Calculated properties

Crystal  Space group  Case  Method  Power reflection coefficient at 589 nm [%]  RI at 589 nm  Extinction coefficient k at 589 nm  RI at 193 nm  Extinction coefficient k at 193 nm
zirconium tungsten silicide Zr2WSi2  P4/mbm  (001) plane strained biaxially by +2.4%, remaining dimensions unchanged  PBEsol  49.05  3.531  2.682  2.153  2.594